Calculated properties

At the r2SCAN+rVV10 level, a shorted metal-insulator-metal capacitor with IrAl(110) electrodes and a wurtzite ZnO(0001) dielectric (film thickness 8 cation planes, CsCl-structured IrAl strained in-plane to match the film, atomically sharp interfaces, single-domain state) (remark: not checked against measurements) shows a mean out-of-plane polar cation–anion off-centring in the bulk material of 0.63 Å.
According to ωB97M-V//ωB97X-D3(BJ), the gas-phase reaction Ti(CH₃)(NH₂)Cl₂ + NH₃ → Ti(CH₃)(NH₂)₂Cl + HCl (remark: this method missed its lab check on transition metals' reaction enthalpies) has a molar reaction enthalpy ΔrH at T = 298 K of 81.1 kJ/mol, a ΔG_rxn (100 °C, 1 bar) of 78.6 kJ/mol, a ΔG_rxn (200 °C, 1 bar) of 77.5 kJ/mol, a ΔG_rxn (300 °C, 1 bar) of 76.2 kJ/mol and a ΔG_rxn (400 °C, 1 bar) of 74.6 kJ/mol.
According to r2SCAN molecular dynamics, one impact of a neutral 25 eV Ar atom on clean Si(100) (p(2×2), buckled dimers) (incident at 30° from the normal, on a line that passes 0.69 Å from Si at the top and 1.27 Å from Si 1.4 Å below the top, slab at 0 K) (remark: one trajectory, not a mean) has a kinetic energy of the remaining atoms at the end of the simulation (500 fs) of 6.21 eV, an increase in potential energy at the end of the 500 fs run of 8.86 eV and a total energy absorbed by the damping that represents the bulk at the final time of 500 fs of 8.00 eV.
At the LAK on r2SCAN geometries level, 3C-SiC:Tl (F-43m, [Tl] = 3.0×10²¹ cm⁻³, 6.25% of C sites) (neutral dopants on a regular lattice, r2SCAN cell of the dopant-free crystal, SOC off) (remark: not checked against measurements; its carriers are neither clearly free nor bound; the valence band edge is ill-defined) shows a computed mean energy of the lowest majority-spin impurity band in the gap above the valence band edge of 1.12 eV, a computed low-energy edge of the first majority-channel impurity band in the forbidden gap, referenced to the valence band edge of 0.91 eV, a computed E_top − E_VBM of the lowest majority-spin in-gap impurity band of 1.63 eV, a fractional occupation of the lowest-energy majority-spin impurity band in the gap of 100 %, a fraction on Tl of the lowest majority-spin impurity band in the gap of 30 % and a share on Tl's neighbours of the lowest majority-spin impurity band in the gap of 27 %.